Computed values

| compound | symmetry | method | result |
|---|---|---|---|
| tetragonal CuGaSb | #107 | r2SCAN+D3(BJ) | density of states within about 0.2 eV of the Fermi energy 0.379 states/eV per atom; average band velocity magnitude at E_F 9.442 10⁵ m/s |
| tetragonal Pd5Mn2Sb | #139 | r²SCAN | density of states within about 0.2 eV of the Fermi energy 0.363 states/eV per atom; maximum local spin moment 4.179 μB |